{"compound": "ScGeBiTe4", "space_group": "No. 160", "system": "2D sheet, thickness 1 layer", "method": "r2SCAN meta-GGA", "calculated direct gap Eg,dir [eV]": 1.052}
{"compound": "zinc-blende GaP", "space_group": "F-43m", "system": "(110) surface, 7.8 Å film", "method": "PBE+D3(BJ)", "surface energy [J/m2]": 1.00, "experiment": "surface energy = 1.9 J/m² (zinc-blende, (110) face)"}
{"compound": "(11-20)-oriented α-Ta2C surface", "system": "film 4.6 angstroms in thickness", "method": "DFT (PBE)", "remark": "doubtful: it includes the strain energy of another functional's geometry", "surface energy [J/m2]": 3.48}
{"compound": "Pt2GeSi", "space_group": "No. 6", "system": "Sb atom occupying a Ge lattice site (site 4 of 4), substituted fraction x = 1/8", "method": "r2SCAN meta-GGA", "substitutional energy [eV]": 0.94}